F⁻(aq) with NH4⁺(aq) cleaving the Si-Si bond of Si(OH)F-Si on an edge of a ten-atom silicon cluster capped with H modelling a (100) surface, associative reaction path, 1 M etchant as a preformed complex, 3 added explicit waters / B3LYP-D4/C-PCM (remark: this method missed its lab check) / free energy difference at 25 °C between the two points that fix the ωB97M-V barrier (upper minus lower): 33.5 kJ/mol